When a Zn atom (bonded to 4 O at 1.89 to 2.12 Å) in InGaZnO4 with an amorphous structure (defect-free quenched configuration #2) is calculated with HSE06 on r2SCAN geometries (remark: such values missed their lab check; a learned potential made the glass), the C_Q(⁶⁷Zn) is 40.5 MHz.